## Hf2Ti4AgSb (Pm)
DFT-HSE06 results
electronic DOS in a window of about ±0.2 eV centered on the Fermi energy: 0.648 states/eV per atom

## ScHfNO2 (I212121), +1% equibiaxial strain in (001)
mBJ results
conduction-band effective mass: 0.89 m0

## Al3AsS3 (Cm)
MS2 results
remark: doubtful: it includes the strain energy of another functional's geometry
ΔE_f: -1.02 eV atom⁻¹

## WVO4 (I41md), uniaxial strain ∥ [100]: +3%, transverse dimensions constant
DFT-PBEsol results
electronic DOS in a window of about ±0.4 eV centered on the Fermi energy: 0.411 states/eV per atom
E(ε) − E(0): 12.93 meV per atom
uniaxial stress (+ tensile, − compressive): 13.91 GPa

## Na4C4P3N (Pmm2)
DFT-r2SCAN results
ΔE vs. Fmm2 order: -14.51 meV per atom

## TiV5 (Cmmm)
MACE-MPA-0 (machine-learned potential) results
remark: without LO-TO splitting
highest optical phonon frequency at Γ: 243 1/cm

## SrPtGa2Pb (I4mm), P = 10 GPa
DFT-r2SCAN results
electronic DOS in a window of about ±0.2 eV centered on the Fermi energy: 0.335 states/eV per atom

## Pt4SeS5Te2 (P1)
rVV10 results
volume: 21.1 Å3/atom